Computed values

PET-OMat-S (machine-learned potential) predicts that BGaP2 (P-4m2) has a Hill-averaged shear modulus G_H of 75.82 GPa, a Young's modulus (Voigt–Reuss–Hill average) of 185.1 GPa, a single-crystal elastic constant C11 of 214.8 GPa, a single-crystal elastic constant C12 of 39.45 GPa, a single-crystal elastic constant C13 of 69.55 GPa and a single-crystal elastic constant C33 of 208.7 GPa. PBEsol predicts that cubic antiperovskite Ca₃NBi has a Hill-averaged shear modulus G_H of 50.80 GPa, a Young's modulus (Voigt–Reuss–Hill average) of 118.4 GPa, a single-crystal elastic constant C11 of 125.6 GPa, a single-crystal elastic constant C12 of 25.60 GPa and a single-crystal elastic constant C44 of 51.33 GPa. PET-OMAD-S (machine-learned potential) gives SrSi₂ (strontium disilicide) (R3̄m) a Hill-averaged shear modulus G_H of 39.42 GPa, a Young's modulus (Voigt–Reuss–Hill average) of 95.70 GPa, a single-crystal elastic constant C11 of 109.2 GPa, a single-crystal elastic constant C12 of 35.31 GPa, a single-crystal elastic constant C13 of 23.00 GPa and a single-crystal elastic constant C33 of 120.5 GPa. PET-OMAD-S (machine-learned potential) predicts that BaCd (Pm-3m) has a Hill-averaged shear modulus G_H of 13.05 GPa, a Young's modulus (Voigt–Reuss–Hill average) of 32.96 GPa, a single-crystal elastic constant C11 of 34.77 GPa, a single-crystal elastic constant C12 of 17.41 GPa, a single-crystal elastic constant C44 of 17.14 GPa and a ν (Hill average) of 0.263. PET-OMAD-S (machine-learned potential) predicts that La₄P₃Se (Pm3̄m) has a Hill-averaged shear modulus G_H of 21.10 GPa, a Young's modulus (Voigt–Reuss–Hill average) of 57.00 GPa, a maximum zone-centre phonon frequency ω_max of the modelled cell of 175.2 1/cm, a ΔE_mix vs. Fm3̄m LaSe and Fm3̄m LaP of -52.14 meV per atom, a ν (Hill average) of 0.350 and a longitudinal wave velocity of the polycrystalline aggregate of 4.052 km s⁻¹. PBEsol predicts that In2GaSb3 (I-4m2) has a Hill-averaged shear modulus G_H of 22.58 GPa, a Young's modulus (Voigt–Reuss–Hill average) of 58.06 GPa, a single-crystal elastic constant C11 of 78.45 GPa, a single-crystal elastic constant C12 of 21.83 GPa, a single-crystal elastic constant C13 of 34.87 GPa and a single-crystal elastic constant C33 of 66.17 GPa. PBEsol gives ZnO (F-43m) (+2% biaxial strain in the (111) plane) a Hill-averaged shear modulus G_H of 41.42 GPa, a Young's modulus (Voigt–Reuss–Hill average) of 112.5 GPa, an E_strain of 6.125 meV per atom, a mean in-plane stress σ_∥ (positive = tensile) of 4.838 GPa and a ν (Hill average) of 0.358. Experimentally, unstrained ZnO (P63mc) has a Young's modulus of 127 GPa and a Poisson's ratio of 0.34. Experimentally, unstrained ZnO (hexagonal, P63mc) has a shear modulus of 45 GPa (293 K, polycrystal average from single-crystal data). PBEsol gives rock-salt silver bromide (Fm3̄m) a Hill-averaged shear modulus G_H of 10.47 GPa, a Young's modulus (Voigt–Reuss–Hill average) of 29.46 GPa, a single-crystal elastic constant C11 of 78.07 GPa, a single-crystal elastic constant C12 of 39.72 GPa, a single-crystal elastic constant C44 of 6.82 GPa and a ν (Hill average) of 0.406. Experiment gives it a shear modulus of 8.78 GPa (rock salt, single crystal, 300 K, Hill average of measured single-crystal constants, ultrasonic pulse), a Young's modulus of 24.7 GPa, a C11 of 56 GPa (single crystal, 298 K), a C12 of 32.7 GPa (NaCl type, single crystal, 300 K), a C44 of 7.25 GPa (single crystal) and a Poisson's ratio of 0.399. PBEsol predicts that La₂S₃ (lanthanum sulfide) (P3̄m1) has a Hill-averaged shear modulus G_H of 21.71 GPa, a Young's modulus (Voigt–Reuss–Hill average) of 58.29 GPa, a single-crystal elastic constant C11 of 103.8 GPa, a single-crystal elastic constant C12 of 65.14 GPa and a single-crystal elastic constant C13 of 52.26 GPa. PBEsol gives ordered In₀.₅Al₀.₅N (P3m1) (+1.6% biaxial strain in the (0001) plane) a Hill-averaged shear modulus G_H of 74.63 GPa, a Young's modulus (Voigt–Reuss–Hill average) of 191.7 GPa, a single-crystal elastic constant C11 of 244.3 GPa, a single-crystal elastic constant C12 of 93.85 GPa and a single-crystal elastic constant C13 of 89.96 GPa. PBEsol gives SrAgP (P6₃/mmc) a Hill-averaged shear modulus G_H of 39.85 GPa, a Young's modulus (Voigt–Reuss–Hill average) of 98.87 GPa, a single-crystal elastic constant C11 of 146.0 GPa, a single-crystal elastic constant C12 of 49.64 GPa and a single-crystal elastic constant C13 of 33.00 GPa. PET-OMAD-S (machine-learned potential) predicts that TaRu3 (Pm-3m) has a Hill-averaged shear modulus G_H of 124.0 GPa, a Young's modulus (Voigt–Reuss–Hill average) of 325.7 GPa, a single-crystal elastic constant C11 of 399.2 GPa, a single-crystal elastic constant C12 of 235.7 GPa, a single-crystal elastic constant C44 of 164.0 GPa and a ν (Hill average) of 0.313.